Simulation summary

| Formula | Symmetry | System | Functional | Remark | Result |
|---|---|---|---|---|---|
| trigonal Cd$_{8}$AlZn$_{15}$S$_{24}$ | #156 | - | LDA | - | calculated largest energy gap near the Fermi level 1.359 eV; calculated gap between the highest occupied and lowest unoccupied levels 0.000 eV |
| tetragonal CoAlGe(100) | #129 | film thickness 11.7 Å | GGA-PBEsol | - | calculated band gap 0.0 eV |
| WSSe | Pmma | neutral W vacancy (next to 4 S and 2 Se), 24-atom cell | vdW-DF3-opt1 | - | calculated gap between the highest occupied and lowest unoccupied levels 0.000 eV |
| hexagonal MgZnGa | #187 | - | GGA-PBEsol | without LO-TO splitting | highest-frequency Γ mode without LO–TO splitting 211 cm^-1 |
| CrCo2Ge | Fm-3m | (110) surface, 8.0 Å film | WC | - | magnetization M 0.7 μB/atom |
| monoclinic CeRuSn(010) | #12 | film thickness 4.8 Å | HSE | doubtful: it includes the strain energy of another functional's geometry | surface energy σ 1.2 J/m2 |
| tetragonal SrTiNiAs$_{2}$(100) | #119 | film thickness 3.9 Å | HSE | - | valence band maximum below the vacuum level 4.3 eV |
| triclinic Rh$_{2}$Ga$_{5}$ | #2 | neutral vacancy on the gallium sublattice (VGa) (9-fold site), 28 atoms/cell | mBEEF | - | density of states within about 0.4 eV of the Fermi energy 0.279 states/eV per atom |
| Ta5Au | Cmmm | (100) surface, 3.4 Å film | MS-B86bl | - | calculated band gap 0.0 eV |
| trigonal CaPdIn | #157 | - | OFR2 | - | density of states within about 0.4 eV of the Fermi energy 0.493 states/eV per atom |
| CdHg3ZnTe5 | Imm2 | (100) surface, 6.8 Å film | HSE | - | EA 3.9 eV |
| monoclinic Ca$_{3}$Pt$_{4}$Si$_{2}$(010) | #12 | film thickness 8.5 Å | optB88-vdW | - | work function φ 3.9 eV |